When Ca on Si's site in 4H-SiC [P63mc] (4H polytype, charge +1, spin 3/2, on the quasi-cubic site of Si, about Cs symmetry, nucleus: C with 4 Si at 1.86 to 1.90 Å, 5.54 Å from the atom with the most spin, mean of 2 alike) is calculated with PBEsol on HSE06 geometries (remark: a state with opposed spins is lower; the ground state is unsure), the isotropic HFCC for ¹³C is 2.70 MHz, the axial component b of the carbon-13 hyperfine tensor (A∥ = a + 2b) is 2.46 MHz and the ∫(ρ↑ − ρ↓) dV over the atom's Voronoi cell is 0.069 electrons.

We ran r2SCAN on HSE06 geometries on Al on C's site next to Al on C's site in C [Fd-3m] (charge +1, spin 1/2, about Cs symmetry, nucleus: C with 4 C at 1.50 to 1.56 Å, 1.5 Å from the atom with the most spin) (remark: in a test radical the isotropic part was over 25% off the all-electron value) and found that its isotropic HFCC for ¹³C is -10.2 MHz and its axial component b of the carbon-13 hyperfine tensor (A∥ = a + 2b) is 1.72 MHz.